Calculated properties

crystal; case; functional; remark; C_Q(¹⁷O) [MHz]
amorphous InGaZnO₄ generated with a cooling rate of 270 K/ps; "O atom (bonded to 2 In, 1 Ga and 1 Zn; 2.57 Å from the defect) at an O vacancy (charge +2; the missing O was bonded to 2 In and 1 Zn; nearest metals Zn at 2.0 Å, In at 2.0 Å, In at 2.6 Å, Ga at 3.1 Å and Ga at 3.2 Å)"; HSE06 on r2SCAN geometries; "such values missed their lab check; a learned potential made the glass"; 3.64